With r2SCAN on r2SCAN+rVV10 geometries, we obtain for a surface Cu atom (bonded to 9 Cu, and to O of the adsorbate; 0.1 Å above the adsorbate-free surface's top heavy atom) beside intact adsorbed H2O on clean (111) surface of copper (coverage = 1.14/nm2) a ground-state Bader charge of Cu of 0.14 e and a final-state partial charge on Cu from Bader analysis, including the charge of the core hole of 0.64 e.